We ran r2SCAN on SrCaZn$_2$Sn$_2$ [P$\bar{3}$m1] and found that its ω$_p$ is 1.39 eV, its RMS Fermi velocity is 4.36 ×10⁵ m/s, its resistivity–mean free path product (ρλ) is 134 ×10⁻¹⁶ Ω m², its ħω_p,min is 0.67 eV, its Drude plasma energy (maximum over directions) is 1.64 eV and its ρλ along the most favorable axis is 102 ×10⁻¹⁶ Ω m². We ran r2SCAN on Zr$_2$V$_3$Si$_4$ [P2$_1$/c] and found that its ω$_p$ is 2.74 eV, its RMS Fermi velocity is 3.03 ×10⁵ m/s, its resistivity–mean free path product (ρλ) is 21.1 ×10⁻¹⁶ Ω m², its ħω_p,min is 2.54 eV, its Drude plasma energy (maximum over directions) is 2.95 eV and its ρλ along the most favorable axis is 19.1 ×10⁻¹⁶ Ω m². When Hf2TaRu5Si2 [P4/mbm] is calculated with r2SCAN, the ω$_p$ is 2.88 eV, the RMS Fermi velocity is 3.78 ×10⁵ m/s, the resistivity–mean free path product (ρλ) is 24.3 ×10⁻¹⁶ Ω m², the ħω_p,min is 0.54 eV, the Drude plasma energy (maximum over directions) is 4.94 eV and the ρλ along the most favorable axis is 8.47 ×10⁻¹⁶ Ω m². When Pa4PuO10 [R-3m] is calculated with r2SCAN, the ω$_p$ is 1.34 eV, the RMS Fermi velocity is 1.53 ×10⁵ m/s, the resistivity–mean free path product (ρλ) is 46.0 ×10⁻¹⁶ Ω m², the ħω_p,min is 0.56 eV, the Drude plasma energy (maximum over directions) is 1.60 eV and the ρλ along the most favorable axis is 33.7 ×10⁻¹⁶ Ω m². When SrRu4P3 [P4/mmm] is calculated with r2SCAN, the ω$_p$ is 4.14 eV, the RMS Fermi velocity is 4.13 ×10⁵ m/s, the resistivity–mean free path product (ρλ) is 13.5 ×10⁻¹⁶ Ω m², the ħω_p,min is 2.62 eV, the Drude plasma energy (maximum over directions) is 4.72 eV and the ρλ along the most favorable axis is 10.5 ×10⁻¹⁶ Ω m². We ran r2SCAN+rVV10 on YCoB [P4/nmm] and found that its ω$_p$ is 3.91 eV, its RMS Fermi velocity is 4.64 ×10⁵ m/s, its resistivity–mean free path product (ρλ) is 15.3 ×10⁻¹⁶ Ω m², its ħω_p,min is 3.74 eV, its Drude plasma energy (maximum over directions) is 4.24 eV and its ρλ along the most favorable axis is 12.6 ×10⁻¹⁶ Ω m². We ran r2SCAN on VMo$_4$ [R$\bar{3}$m] and found that its ω$_p$ is 7.02 eV, its RMS Fermi velocity is 7.63 ×10⁵ m/s, its resistivity–mean free path product (ρλ) is 7.99 ×10⁻¹⁶ Ω m², its ħω_p,min is 6.94 eV, its Drude plasma energy (maximum over directions) is 7.06 eV and its ρλ along the most favorable axis is 7.74 ×10⁻¹⁶ Ω m². When RbBeCrTe$_3$ [Cmcm] is calculated with r2SCAN+rVV10, the ω$_p$ is 1.19 eV, the RMS Fermi velocity is 3.31 ×10⁵ m/s, the resistivity–mean free path product (ρλ) is 124 ×10⁻¹⁶ Ω m², the ħω_p,min is 0.16 eV, the Drude plasma energy (maximum over directions) is 1.56 eV and the ρλ along the most favorable axis is 70.3 ×10⁻¹⁶ Ω m². We ran r2SCAN on HfTiBiP [P-3m1] and found that its ω$_p$ is 2.26 eV, its RMS Fermi velocity is 3.70 ×10⁵ m/s, its resistivity–mean free path product (ρλ) is 39.2 ×10⁻¹⁶ Ω m², its ħω_p,min is 2.08 eV, its Drude plasma energy (maximum over directions) is 2.35 eV and its ρλ along the most favorable axis is 36.1 ×10⁻¹⁶ Ω m². We ran r2SCAN on Yb$_2$RuH$_6$ [Fm$\bar{3}$m] and found that its ω$_p$ is 0.70 eV, its RMS Fermi velocity is 0.96 ×10⁵ m/s and its resistivity–mean free path product (ρλ) is 163 ×10⁻¹⁶ Ω m². When YScMgRu [P4mm] is calculated with r2SCAN, the ω$_p$ is 3.42 eV, the RMS Fermi velocity is 4.43 ×10⁵ m/s, the resistivity–mean free path product (ρλ) is 19.6 ×10⁻¹⁶ Ω m², the ħω_p,min is 2.96 eV, the Drude plasma energy (maximum over directions) is 4.19 eV and the ρλ along the most favorable axis is 13.0 ×10⁻¹⁶ Ω m². We ran r2SCAN on BiNbNiSe$_3$ [P2$_1$/m] and found that its ω$_p$ is 2.41 eV, its RMS Fermi velocity is 3.75 ×10⁵ m/s, its resistivity–mean free path product (ρλ) is 34.2 ×10⁻¹⁶ Ω m², its ħω_p,min is 1.72 eV, its Drude plasma energy (maximum over directions) is 3.13 eV and its ρλ along the most favorable axis is 22.2 ×10⁻¹⁶ Ω m². When Ca$_2$ZrRuO$_6$ [P2$_1$/c] is calculated with r2SCAN, the ω$_p$ is 0.54 eV, the RMS Fermi velocity is 1.18 ×10⁵ m/s, the resistivity–mean free path product (ρλ) is 239 ×10⁻¹⁶ Ω m², the ħω_p,min is 0.49 eV, the Drude plasma energy (maximum over directions) is 0.58 eV and the ρλ along the most favorable axis is 197 ×10⁻¹⁶ Ω m². When CmCu$_2$P$_2$ [P$\bar{3}$m1] is calculated with r2SCAN, the ω$_p$ is 4.59 eV, the RMS Fermi velocity is 5.40 ×10⁵ m/s, the resistivity–mean free path product (ρλ) is 13.7 ×10⁻¹⁶ Ω m², the ħω_p,min is 4.57 eV, the Drude plasma energy (maximum over directions) is 4.60 eV and the ρλ along the most favorable axis is 13.6 ×10⁻¹⁶ Ω m². We ran r2SCAN on CaYAgZn [P4mm] and found that its ω$_p$ is 3.81 eV, its RMS Fermi velocity is 4.66 ×10⁵ m/s, its resistivity–mean free path product (ρλ) is 16.7 ×10⁻¹⁶ Ω m², its ħω_p,min is 3.26 eV, its Drude plasma energy (maximum over directions) is 4.06 eV and its ρλ along the most favorable axis is 15.2 ×10⁻¹⁶ Ω m². When Y2PdGe3 [Fmmm] is calculated with r2SCAN, the ω$_p$ is 3.23 eV, the RMS Fermi velocity is 4.31 ×10⁵ m/s, the resistivity–mean free path product (ρλ) is 21.6 ×10⁻¹⁶ Ω m², the ħω_p,min is 2.82 eV, the Drude plasma energy (maximum over directions) is 3.57 eV and the ρλ along the most favorable axis is 18.1 ×10⁻¹⁶ Ω m².